Calculated properties

compound; symmetry; system; method; remark; result; measured
U2Zr; P6/mmm; -; hybrid DFT (HSE06); -; volume 20 Å³/atom; -
C6HfMo2Ta4Zr; Pm; +0.75% (010) biaxial strain; DFT (r2SCAN); -; "longest distance from Ta to its first shell of neighbours 2.218 Å; strain normal to the (010) plane -0.472 %"; -
YB6 (yttrium hexaboride); Pm-3m; +1% (110) biaxial strain; hybrid DFT (HSE06); -; calculated band gap 0.0 eV; -
Al5Cu2Ni2Pt; P4mm; -; hybrid DFT (HSE06); -; "elastic constant C33 180.0 GPa; elastic constant C44 102.7 GPa; Poisson's ratio (Hill average) 0.318; longitudinal speed of sound in a polycrystal 5.605 km/s; transverse speed of sound in a polycrystal 2.897 km/s; elastic Debye temperature 411.9 K"; -
hcp elemental gadolinium; P6_3/mmc; -; hybrid DFT (HSE06); -; "density of states within about 0.2 eV of the Fermi level 0.496 states/eV per atom; spin polarisation near the Fermi level 0.50 %; largest spin moment on one atom 7.137 μB"; ordered moment = 6.44 μB (single crystal, for Gd, local 4f moment by spin density integration, below saturation at unstated measurement temperature, excludes conduction electron polarization, polarized neutron diffraction)
CuTaVO6; P1; -; TASK; not the ground state; net magnetic moment 0.1 μB/atom; -
BiN2U2; I4/mmm; +2.4% (001) biaxial strain, out-of-plane dimension fixed; hybrid DFT (HSE06); -; calculated band gap 0.0 eV; -
NiRu3W2; Cm; -; DFT (r2SCAN); -; volume 14 Å³/atom; -